Q: What does r2SCAN+rVV10 give for the etch step *GaF + HF(g) → *GaF-F + H (on 1 N) (HF splitting its H-F bond) on (10-10) face of GaN with one F adsorbed on each topmost Ga site and one H on each topmost N site (0.99 nm² cell) (remark: the saddle covers only a later part of the step)?
A: The Ga-F distance at the transition state (a bond that the reaction forms) is 1.96 Å, the scissile F–H bond length in the transition structure is 1.11 Å and the lower limit on the imaginary-mode frequency ν_i at the saddle point is 661 cm-1.